DFT results

[HSE06@PBE] Mg3ZnO4 (space group Pm-3m), P = 5 GPa: computed electronic band gap = 4.41 eV